{"compound": "cadmium dichloride (CdCl2)", "space_group": "R-3m", "system": "uniaxial [1-100] strain of +1.5%", "method": "LDA", "lowest q = 0 optical phonon frequency ν_opt (minus sign if imaginary) [1/cm]": 143.1}
{"compound": "SnSi6Ge7", "space_group": "R3", "system": "-1.6% (0001) biaxial strain", "method": "PBEsol", "strain along the (0001) plane normal [%]": 0.711}
{"compound": "InAlP2", "space_group": "P-6m2", "method": "PBEsol", "formation energy per atom [eV/atom]": -0.07}
{"compound": "ordered In0.5Al0.5Sb", "space_group": "R3m", "method": "PBE", "atomic volume [Å^3/atom]": 33.6}
{"compound": "Cd4ZnSe4Te", "space_group": "R3m", "system": "+2% uniaxial strain along [0001], other dimensions held", "method": "HSEsol", "calculated energy gap [eV]": 0.49}
{"compound": "ordered Sn0.25Si0.75O2", "space_group": "R3m", "method": "PBEsol", "formation energy per atom [eV/atom]": -2.41}
{"compound": "CoPt3GeSi3", "space_group": "Pm", "system": "+1% (010) biaxial strain", "method": "PBE", "lattice parameter a [Å]": 5.563, "unit cell dimension b [Å]": 3.526, "unit-cell parameter c [Å]": 6.065, "density [g cm⁻³]": 11.18, "mean nearest-neighbor separation [Å]": 2.391, "distance from germanium to the closest atom in its first coordination shell [Å]": 2.380}
{"compound": "NaLiTaNbO6", "space_group": "R3", "method": "PET-OMat-S (machine-learned potential)", "atomic volume [Å^3/atom]": 11.9}
{"compound": "La3Fe13B2", "space_group": "P6/mmm", "method": "PBE", "atomic volume [Å^3/atom]": 14.2}
{"compound": "MgZnO2", "space_group": "P-4m2", "system": "-2.4% biaxial strain in the (110) plane", "method": "PBE", "lattice parameter a [Å]": 3.292, "unit-cell parameter c [Å]": 4.454, "density [g cm⁻³]": 4.192, "mean nearest-neighbor separation [Å]": 1.982, "distance from zinc to the closest atom in its first coordination shell [Å]": 1.998, "d_max from Zn to its first coordination shell [Å]": 1.998}
{"compound": "Pd3Ni3GeSi2", "space_group": "P-6", "method": "PBE", "formation energy per atom [eV/atom]": -0.57}
{"compound": "zinc blende cadmium(II) sulfide", "space_group": "F-43m", "system": "+0.75% (111) biaxial strain", "method": "PET-MAD-S 1.6+D3(BJ) (machine-learned potential)", "elastic strain energy [meV atom⁻¹]": 0.899, "mean in-plane stress σ∥ (positive = tensile) [GPa]": 0.717}